{"formula": "orthorhombic GeS", "sg": "Pnma", "xc": "full matrix elements in PBEsol, on HSE06's bands", "hole mobility from full matrix elements [cm²/(V s)]": 16}
{"formula": "CdMg₅S₆", "sg": "C2/m", "xc": "full matrix elements in PBEsol, on HSE06's bands", "hole mobility from full matrix elements [cm²/(V s)]": 39}
{"formula": "AsGaGeS", "sg": "P6̄m2", "case": "carriers: holes", "xc": "full matrix elements in PBEsol, on HSE06's bands", "hole mobility from full matrix elements [cm²/(V s)]": 290}
{"formula": "RuBr2", "sg": "P-3m1", "case": "carriers: holes", "xc": "full matrix elements in PBEsol, on HSE06's bands", "hole mobility from full matrix elements [cm²/(V s)]": 32}
{"formula": "ordered Ge₀.₅Si₀.₅", "sg": "R3̄m", "xc": "full matrix elements in PBEsol, on HSE06's bands", "hole mobility from full matrix elements [cm²/(V s)]": 1300}
{"formula": "AuCu₂TaTe₄", "sg": "P4̄2m", "case": "carriers: holes", "xc": "full matrix elements in PBEsol, on HSE06's bands", "hole mobility from full matrix elements [cm²/(V s)]": 740}
{"formula": "Be₃Se₄Zn", "sg": "P3m1", "case": "carriers: holes", "xc": "full matrix elements in PBEsol, on HSE06's bands", "hole mobility from full matrix elements [cm²/(V s)]": 98}
{"formula": "AgPo₂Tm", "sg": "P3̄m1", "case": "carriers: holes", "xc": "full matrix elements in PBEsol, on HSE06's bands", "hole mobility from full matrix elements [cm²/(V s)]": 200}
{"formula": "cubic O₂Sn", "sg": "Pa3̄", "xc": "full matrix elements in PBEsol, on HSE06's bands", "hole mobility from full matrix elements [cm²/(V s)]": 3}
{"formula": "MoS₂", "sg": "P6₃/mmc", "case": "carriers: holes", "xc": "full matrix elements in PBEsol, on HSE06's bands", "hole mobility from full matrix elements [cm²/(V s)]": 450}
{"formula": "Be₃MgSe₄", "sg": "P4̄m2", "case": "carriers: holes", "xc": "full matrix elements in PBEsol, on HSE06's bands", "hole mobility from full matrix elements [cm²/(V s)]": 67}
{"formula": "InLiRhTa", "sg": "F4̄3m", "case": "carriers: holes", "xc": "full matrix elements in PBEsol, on HSE06's bands", "hole mobility from full matrix elements [cm²/(V s)]": 260}
{"formula": "ZrCoAs", "sg": "F-43m", "case": "carriers: holes", "xc": "full matrix elements in PBEsol, on HSE06's bands", "hole mobility from full matrix elements [cm²/(V s)]": 74}
{"formula": "uzonite (As₄S₅)", "xc": "full matrix elements in PBEsol, on HSE06's bands", "hole mobility from full matrix elements [cm²/(V s)]": 6}
{"formula": "Y3Au3Bi4", "sg": "I-43d", "case": "carriers: holes", "xc": "full matrix elements in PBEsol, on HSE06's bands", "hole mobility from full matrix elements [cm²/(V s)]": 23}
{"formula": "wurtzite BAs", "sg": "P63mc", "case": "carriers: holes", "xc": "full matrix elements in PBEsol, on HSE06's bands", "hole mobility from full matrix elements [cm²/(V s)]": 5600}